Simulation summary

Task: estimate the RPBE result for a single Nb adatom on Nb(110) (remark: the same calculation in r2SCAN+rVV10 missed its lab check on barriers; functionals disagree on its spin).
Answer: hopping diffusion barrier in the easiest direction 0.268 eV

Q: What does r²SCAN+rVV10 give for a lone tantalum adatom on the graphene surface (remark: this method missed its lab check on barriers)?
A: The hopping diffusion barrier in the easiest direction is 0.618 eV.

Q: What does HSE06//r²SCAN+rVV10 give for a single Rh atom adsorbed on the Cl-passivated Si(100)-2×1 surface with one Cl per dimer atom (remark: the same calculation in r2SCAN+rVV10 missed its lab check on barriers; the adatom is metastable, as it's lower once it enters or rearranges the surface; it may sink or react before it hops; it lies within the top layers, so is no ordinary adatom)?
A: The hopping diffusion barrier in the easiest direction is 0.536 eV and the hopping diffusion barrier in the second easiest direction is 1.013 eV.

Task: estimate the r²SCAN+rVV10 result for a single Cu adatom on 4H-SiC(0001), with one H on each top Si atom (remark: this method missed its lab check on barriers).
Answer: hopping diffusion barrier in the easiest direction 0.052 eV